Calculated properties

| Crystal | Symmetry | Case | Theory | Result |
|---|---|---|---|---|
| Al | Fm-3m | N adatom on the (111) surface, non-reconstructed (332) vicinal, 13.1 Å terraces separated by close-packed type-B steps with triangular microfacets, N occupying fcc step sites 8.5 Å apart along the step, each binding 2 Al on the step edge and 1 in the terrace | PBEsol | height relative to the unrelaxed step edge 0.76 Å; lateral offset from the unrelaxed step edge toward the lower terrace -0.79 Å; shortest N-Al interatomic distance 1.84 Å |
| Cu | Fm-3m | Ga impurity on the (111) surface, unreconstructed vicinal (557), A-type steps, 12.4 Å terraces, Ga adatom attached to the step, one per 7.6 Å of step length | PBEsol | height relative to the unrelaxed step edge -0.10 Å; lateral offset from the unrelaxed step edge toward the lower terrace 2.09 Å; shortest Ga-Cu interatomic distance 2.46 Å |